Simulation summary

Compound	Symmetry	Theory	Result
Ti2TaCo3	P4/mmm	DFT (r2SCAN)	average Ti Bader charge 1.33 e; average Ta Bader charge 0.81 e; average Co Bader charge -1.16 e
AgRhLa2	P21/m	DFT (r2SCAN)	average La Bader charge 1.30 e; average Rh Bader charge -1.59 e; average Ag Bader charge -1.00 e
GaAuRb2Cl6	P1	r²SCAN+rVV10	average Rb Bader charge 0.88 e; average Au Bader charge 0.28 e; average Ga Bader charge 1.64 e; average Cl Bader charge -0.61 e
C9H7NOS2	P21/c	r²SCAN+rVV10	average C Bader charge 0.16 e; average H Bader charge 0.10 e; average O Bader charge -1.22 e; average N Bader charge -1.30 e; average S Bader charge 0.20 e
Ca4NBr5	C2/m	r²SCAN+rVV10	average Ca Bader charge 1.49 e; average N Bader charge -2.06 e; average Br Bader charge -0.78 e
RuAlSr4O8	Cmmm	DFT (r2SCAN)	average Sr Bader charge 1.59 e; average Al Bader charge 2.59 e; average Ru Bader charge 2.07 e; average O Bader charge -1.38 e
Al7PdLa2	I41md	DFT (r2SCAN)	average La Bader charge 1.38 e; average Pd Bader charge -2.92 e; average Al Bader charge 0.02 e
Mg17Y2	R-3m	DFT (r2SCAN)	average Y Bader charge 1.33 e; average Mg Bader charge 0.66 e